Calculated properties

When Fe₃Ir₅CoNi [Pm] is calculated with PET-OMat-S (machine-learned potential), the K0 is 189 GPa.

We ran SevenNet-0 (machine-learned potential) on NbAs [Cmcm] and found that its heat of formation is -0.59 eV/atom.